Calculated properties

OH-terminated α-cristobalite SiO2(101) with 4.9 single Si-OH groups per nm², band of the O-H stretch of weakly hydrogen-bonded OH bonded to Si (one mode per cell) at the reacting site before the step O-Ru(C5H5)(CO)2* + H2O → O-Ru(OH)(CO)2* + CpH (earlier: RuCpEt(CO)2 binds at O-H and loses Et as C2H6), simulation cell of 1.6 nm² by r2SCAN+rVV10 (remark: such values missed their lab check in r2SCAN+rVV10; rough for a hydrogen-bonded group) -> fundamental frequency in the Morse oscillator model 3636 cm-1
β-Si3N4(10-10) with 4.5 NH2 and 4.5 NH per nm², band of the N-H stretch of hydrogen-bonded NH2 bonded to Hf and Si (one mode per cell) at the reacting site after the step N-H* + HfCl4 → N-HfCl3* + HCl, 1.3 nm² cell by r2SCAN+rVV10 (remark: such values missed their lab check in r2SCAN+rVV10; the product may have lower forms; rough for a hydrogen-bonded group) -> fundamental frequency in the Morse oscillator model 2781 cm-1